Compound & Symmetry & Functional & Unit-cell edge length a [Å] & Unit-cell parameter b [Å] & Lattice parameter c [Å] & ρ [g/cm^3] & Mean nearest-neighbour (NN) spacing [Å] \\
\hline
K$_2$SiAsP & Ima2 & HSE06 hybrid DFT & 6.231 & 13.16 & 6.977 & 2.463 & 2.725 \\